Simulation summary

r2SCAN+rVV10 predicts that the wurtzite polymorph of ZnO missing 2.08% of its lattice oxygen with the resulting vacancies uncompensated (lowest unconstrained ferroelectric switching pathway identified for 48 f.u., Zn48O47 supercell, zero external stress) (remark: not checked against measurements) has an energy barrier for polarization reversal of 63.9 meV per formula unit.

r2SCAN+rVV10 predicts that B-doped wurtzite AlN with B on 20.8% of cation sites (zero stress, single Al38B10N48 SQS, homogeneous polarization switching via the nonpolar h-BN-like phase) (remark: not checked against measurements) has an energy barrier for polarization reversal of 319.4 meV per formula unit and an energy offset of the reversed-polarization state from the starting state, without dopant migration of 0.8 meV per formula unit.